Simulation summary

Within r2SCAN, Os on Ti's site in tetragonal SrTiO3 [I4/mcm] (charge +4, atom: Ti with 6 O at 1.92 to 2.01 Å, 5.5 Å from the defect) is found to have a Bader charge of Ti (ground state) of 2.31 e and a change in the Bader charge of Ti (from the perfect crystal) of 0.02 e.
Within r2SCAN on r2SCAN+rVV10 geometries, a Ti atom (in Cl3Ti; bonded to 3 Cl, and to 3 Ag of the surface) of the adsorbed product of the step TiCl4 → TiCl3* + Cl* on bare Ag(111) (coverage 0.87 per nm²) (remark: the product may have lower forms) is found to have a Bader charge of Ti (ground state) of 1.74 e, a Bader charge of Ti (with the core hole, counting its charge) of 1.38 e and an adsorbate's gain of Bader electrons with the core hole (which overstates the charge transfer) of 1.23.
A Ti atom (bonded to 4 O, and to 2 O of the surface) of intact adsorbed Ti(OMe)4 on amorphous HfO2 with 6.7 OH per nm² (coverage 0.84 per nm²) was studied in r2SCAN on r2SCAN+rVV10 geometries (remark: one small patch, and a learned potential made the glass; a bond of the surface opens), where its Bader charge of Ti (ground state) equals 2.31 e.
Within r2SCAN on r2SCAN+rVV10 geometries, a Ti atom (bonded to 4 Cl, and to 4 W of the surface) of intact adsorbed TiCl4 on W(110) (clean surface) (coverage 0.88 × 10¹⁴ cm⁻²) (remark: at best metastable, as a reacted form is lower) is found to have a Bader charge of Ti (ground state) of 1.50 e, a Bader charge of Ti (with the core hole, counting its charge) of 1.12 e and an adsorbate's gain of Bader electrons with the core hole (which overstates the charge transfer) of 1.27.